{"formula": "BaSr2As4 (barium strontium arsenide)", "sg": "No. 43", "xc": "r²SCAN+rVV10", "gap slope with pressure [meV/GPa]": -22.0, "calculated gap slope with log volume [eV]": 0.87, "calculated least direct gap slope with log volume [eV]": 0.90, "hydrostatic bulk modulus [GPa]": 39.6}